DFT results

Calculations on the (001) surface of rutile VO2 in P42/mnm (5.7 Å film) with GGA-PBE yield an average nearest-neighbor distance of 1.778 Å, an extent of the slab's atomic coordinates along the surface normal of 4.483 Å and a minimum interatomic distance of 1.745 Å.